Simulation summary

polar Pca2₁ HfO2 containing La on 6.25% of cation sites together with compensating O-site vacancies on 1.56% of O sites ((001) film at -1% biaxial strain, one quasi-random Hf30La2O63 cell, uniform polarization reversal with oxygen crossing the cation planes, through Pbcm) was studied in DFT-LDA (remark: not checked against measurements), where its polarization reversal barrier equals 151.6 meV per formula unit, its energy offset of the reversed-polarization state from the starting state, without dopant migration equals 4.6 meV per formula unit and its switched charge density along c divided by two (Ps) equals 66.2 μC/cm2.